We ran r2SCAN+rVV10 on Ba5Bi6 (Fdd2) and found that its formation energy from the elements is -0.96 eV atom⁻¹.

We ran r2SCAN on BeCo2O4 (Fd-3m) and found that its V/N is 8.1 Å3/atom.

When KNaIn2O4 (R-3m) (wavelength: 248, thickness: 2000, diameter: 50, bias: 3, gap: HSE06, bands: semilocal, hole mobility: 1) is calculated with a photodiode's simulation (drift-diffusion from r2SCAN and HSE06, with an input set by hand) (remark: with an input set by hand), the photodiode 3 dB bandwidth is 6.85 GHz, the photodiode quantum efficiency (QE) at 248 nm is 100 %, the bandwidth-efficiency product (BEP) is 6.85 GHz and the saturation current density J_sat is 386.1 A/cm².

We ran r2SCAN on the (111) surface of YRe2SiC (Cmcm) and found that its specific surface energy is 2.24 J/m^2.